Computed values

tetragonal BaPtGe₃ (barium platinum germanide) [I4mm, no. 107] (pair: Ge Pt) was studied in a learned potential, in random cells that it relaxed and DFT didn't, where its chemical ordering energy from an ML potential on its own optimized structures, without DFT reoptimization equals 184 meV/atom.

Within a learned potential, in random cells that it relaxed and DFT didn't, cubic Lu-Co-Ni-Al compound Lu₆Co₆Ni₁₆Al [Fm-3m, no. 225] (pair: Co Ni) is found to have a chemical ordering energy from an ML potential on its own optimized structures, without DFT reoptimization of 2 meV/atom.